{"formula": "Na5Hf2F13", "sg": "C2/m", "case": "Hf_Na, on the 2a site, fractional coordinates 0, 0, 0", "xc": "r2SCAN with HSE06 band edges", "transition level above valence band (0/-1) [eV]": 7.96, "transition level below conduction band (0/-1) [eV]": 1.06, "transition level above valence band (-1/-2) [eV]": 8.98, "transition level below conduction band (-1/-2) [eV]": 0.04}